Calculated properties

At the HSE06 on r²SCAN geometries level, a Zn atom (neighbours O at 1.93, 1.94 and 2.02 Å; H at 1.78 and 1.80 Å; nearest metal Zn at 2.83 Å; 1.78 Å from the defect) at an O vacancy holding two H (charge +1; as two H on metals; the missing O was bonded to 1 In and 3 Zn; nearest metals Zn at 1.8 Å, In at 2.0 Å, Zn at 2.1 Å, Zn at 3.0 Å and Zn at 3.1 Å) in InGaZnO4 in a low-density amorphous state at 4.75 g/cm³ (remark: a learned potential made the glass; the structure isn't a minimum in HSE06; this form is never the stable one in HSE06) shows a net s spin on the atom (in its PAW sphere) of -0.010 electrons, a net p spin on the atom (in its PAW sphere) of 0.001 electrons and a net d spin on the atom (in its PAW sphere) of 0.065 electrons.
According to PBEsol on HSE06 geometries, W_Hf in m-hafnium(IV) oxide (charge +1, spin 1/2, about C1 symmetry, nucleus: O with 1 W at 1.91 Å and 2 Hf at 2.15 to 2.19 Å, 1.91 Å from the atom with the most spin) has an isotropic ¹⁷O hyperfine coupling a of 3.55 MHz, an axial ¹⁷O hyperfine coupling b (A∥ = a + 2b) of -5.57 MHz, a quadrupole coupling eQVzz/h of ¹⁷O of 2.48 MHz and a net spin on the atom (in its Voronoi cell) of 0.036 electrons.
According to DFT (LDA), Ruddlesden-Popper Sr2TiO4 with 1 Ti replaced by Hf per 4 formula units (stress-free, space group P4/m, the ideal Ruddlesden-Popper cell's axes a ≤ b, single domain at 0 K and fixed strain) (remark: the same calculation in r2SCAN+rVV10 missed its lab check) has a permittivity between fields of ±1 MV/cm (along b) of 70.6, a polarization induced by 1 MV/cm (along b) of 6.16 μC/cm² and an energy density stored at 1 MV/cm (along b) of 2.94 J/cm³.
At the rev-vdW-DF2//r²SCAN+rVV10 level, the reaction RuCpEt(CO)2 → C9H9O2Ru* + H* (by C-H scission; RuCpEt(CO)2 = dicarbonyl(cyclopentadienyl)(ethyl)ruthenium) at a full inhibitor layer of butanethiol (bound by BuSH → C4H9S* + ½ H2; 5.7 per nm²), less one molecule per cell, on clean Ru(0001) surface (1.57 nm² cell) (remark: not checked against measurements; an unconfirmed saddle) shows a transition-state energy (relative to the separated reactants) of 1.08 eV, an activation barrier (from the adsorbed state) of 1.62 eV and a shift of the transition-state energy by the inhibitor (inhibited less uninhibited surface, each at its best site) of 3.61 eV.
According to transition-state theory on ωB97M-V//r²SCAN+rVV10, the reaction O-[C5H13O2Si]* + RuCp2 → O-Ru(C5H5)* + [C5H13O2Si]C5H5 (RuCp2 = bis(cyclopentadienyl)ruthenium) at a full inhibitor layer of trimethoxy(propyl)silane (bound by Si(nPr)(OMe)3 + H* → SiC5H13O2* + CH4O; 2.8 per nm²), less one molecule per cell, on a-SiO2 with an OH site density of 4.1 sites/nm² (1.45 nm² cell, gas at 10 Pa) (remark: not checked against measurements; a higher saddle may lie on the way; from a constrained structure, not a true saddle; one patch of a glass that a learned potential made; the separated products may be too high; the slab has a lower form; with estimated vibrations) has a log10 of the net rate per site in s⁻¹, ignoring competing reactions (150 °C) of -38.2, a log10 of the net rate per site in s⁻¹, ignoring competing reactions (250 °C) of -31.0 and a log10 of the net rate per site in s⁻¹, ignoring competing reactions (350 °C) of -26.2.
According to DLPNO-CCSD(T)/CBS//B3LYP-D4 plus ωB97M-V/SMD solvation, water attack on the SiN_x model cluster Si(NH2)(OH)2-NH2 in the aqueous phase with rupture of the Si–N bond (3 further explicit waters, in pure water, a second alternative to the lowest path found, associative path) (remark: this method missed its lab check; ωB97M-V's Si-N barriers are far below those from measured etch rates) has a Gibbs energy barrier at 25 °C (largest rise from the reactants or any minimum reached first) of 69.1 kJ/mol.
At the harmonic transition-state theory on r²SCAN+rVV10//rev-vdW-DF2 level, the reaction RhCp(CO)2* → Rh(CO)2* + (Cp)* on Rh(111) precovered with 1.3 (Cp) per nm² (1.57 nm² cell) (remark: the same calculation in rev-vdW-DF2 missed its lab check on clean surfaces' barriers; DFT didn't follow the whole path; the slab's lower magnetic state isn't used; may be too fast, as any rise to the separated fragments isn't counted) shows a log10 of the reaction probability per collision from the gas (300 °C, if the layer doesn't block it) of 0.0.
According to CCSD(T) with measured sublimation enthalpies, the reaction Mo(CO)6(g) + 6 N2O(g) → Mo(s) + 6 CO2(g) + 6 N2(g) has a reaction enthalpy at 298 K of -20.11 eV.
At the HSE06 (partly with r²SCAN force constants) + T-matrix and Boltzmann transport level, Mg on C's site in 4H-SiC [P63mc] (4H polytype, quasi-cubic (k) C site, neutral, Mg relaxed off the site, like an interstitial beside a vacancy, 1e20 defects/cm³, averaged over directions) (remark: the same calculation in r2SCAN missed its lab check; from a small supercell, whose images affect the defect strongly) shows a lattice thermal conductivity at 300 K (free paths limited by boundaries to 20 nm) of 20.6 W/(m K), a lattice thermal conductivity at 300 K (free paths limited by boundaries to 100 nm) of 38.4 W/(m K) and a lattice thermal conductivity at 300 K (free paths limited by boundaries to 1000 nm) of 69.5 W/(m K).
At the LAK on r²SCAN geometries level, an O atom (neighbours Zn at 1.93 Å (which has 5 O), In at 2.03 Å (4 O), In at 2.08 Å (5 O); 3.21 Å from the defect) at an O vacancy (charge +1; the missing O was bonded to 1 In and 2 Zn; nearest metals Zn at 1.5 Å, In at 2.0 Å, Zn at 2.6 Å, Zn at 3.3 Å and Zn at 3.4 Å) in amorphous 2:1:3 indium-gallium-zinc oxide (remark: a learned potential made the glass; it may ionize in a larger cell; this form is never the stable one in HSE06) shows a net s spin on the atom (in its PAW sphere) of 0.006 electrons and a net p spin on the atom (in its PAW sphere) of 0.069 electrons.
At the HSE06 band edges on the r²SCAN+rVV10 line-up level, t-BaTiO3(001) (space group P4mm) between TiC(001) electrodes in short circuit (17 cation planes thick, ending in TiO2, rock-salt TiC strained to fit the film, abrupt single-domain model) (remark: this method missed its lab check; the electrode is strained by up to 8.2%; carriers spilled into the film in r2SCAN+rVV10, so barriers and fields reflect a pinned band edge, not the interface) shows an electron barrier (interface that the polarization points away from) of 1.02 eV, an electron barrier (interface that the polarization points toward) of 0.25 eV, a hole barrier (interface that the polarization points away from) of 2.29 eV and a hole barrier (interface that the polarization points toward) of 3.06 eV.
At the r²SCAN+rVV10 level, the reaction B-N + HF → B-F + H-N of one molecule with one B-N bond in non-crystalline SiBCN with 8 atom % H (represented by Si28B24N54C8H10) (at one 1.43 Å bond picked as typical, with the attacked B bonded to 3 N, and the leaving N to 3 B at angles of 111° and 123° to the bond, in the product) (remark: the glass is a bond-switching model; the attacked bond doesn't fully break) shows a Bader charge of the attacked B of 2.34 e, a Bader charge of the leaving N of -2.00 e, a Bader charge of the molecule's F of -0.86 e and a Bader charge of the transferred H of 0.49 e.